At the HSE06 level, a F–F defect pair (F_O–F_O) in quartz (SiO2) in P3_221, No. 154 (charge -1, spin 1/2, about C1 symmetry, nucleus: O with 2 Si at 1.58 to 1.70 Å, 1.7 Å from the atom with the most spin) (remark: this charge is never the stable one) shows a net p spin on the atom (in its PAW sphere) of 0.030 electrons.